- orthorhombic LiSb₃O₄F₂ (Amm2): r2SCAN+D4 (remark: doubtful) electron effective mass 0.67 m₀
- trigonal Pb₂SnS₂Te (P3̄m1), uniaxially strained by +2.4% along [0001], zero transverse strain: r²SCAN calculated lowest direct band-gap energy E_dir 0.508 eV
- orthorhombic Sc₃Ti₂GaCo₆ (Immm): PET-OMat-S (machine-learned potential) volume 13.9 Å³/atom
- delta-AuSn, uniaxially strained by +1% along [112̄0], zero transverse strain: r²SCAN (remark: without LO-TO splitting) maximum zone-center phonon frequency (no LO-TO splitting) 154 1/cm
- monoclinic Ga₃AlN₂As₂ (Cm): PET-OMAD-S (machine-learned potential) formation enthalpy -0.30 eV per atom
- trigonal ordered Sn₀.₁₂₅Si₀.₈₇₅ (P3m1), [11̄00] axis strained uniaxially by -1.6%: GFN1-xTB (tight binding) average DOS within approximately ±0.2 eV of the Fermi level 0.109 states/eV per atom, strain energy Es 1.907 meV per atom, σ (uniaxial, tension positive) -1.540 GPa
- hexagonal LaIrGe (P6₃/mmc): r²SCAN formation enthalpy -0.91 eV per atom
- rhombohedral ordered GaAs₀.₈Sb₀.₂ (R3m), pressure: 1.5 GPa: HSE06 calculated energy gap 0.53 eV
- Ba2BiSbO6 (R-3): PBEsol0 calculated lowest direct band-gap energy E_dir 4.494 eV
- hexagonal TiMo₄AlC₂ (P6̄m2): HSE06 formation enthalpy -0.16 eV per atom
- Mg2C3 (C2/m), +3.6% uniaxial strain along [001]: GGA-PBEsol strain energy Es 3.253 meV per atom, σ (uniaxial, tension positive) 2.833 GPa
- rhombohedral ordered Hg₀.₂₅Zn₀.₇₅Se (R3m): r²SCAN calculated energy gap 0.66 eV
- cubic MgRh₂In (Fm3̄m): HSE06 average DOS within approximately ±0.2 eV of the Fermi level 0.262 states/eV per atom, ⟨vF⟩ 8.850 10⁵ m/s
- BaMnSnSb (Cmcm): HISS volume 31.0 Å³/atom
- tetragonal TaPt₂Ni (I4/mmm): HSE06 average DOS within approximately ±0.2 eV of the Fermi level 0.308 states/eV per atom, ⟨vF⟩ 6.676 10⁵ m/s
- monoclinic K₂HfCl₂I₄ (C2/m), [001] axis strained uniaxially by +2.4%: RS-DDH calculated lowest direct band-gap energy E_dir 4.097 eV